compound	symmetry	system	functional	result
Sn$_2$CoFe	P2/m, no. 10	-	r2SCAN	modulus of elasticity in shear 58 GPa; E-modulus 147 GPa
Nd$_4$Si$_2$O$_7$Se$_3$	I4$_1$/amd, no. 141	face: (0 0 1)	r2SCAN	relative area of the {001} form in the equilibrium morphology 14 %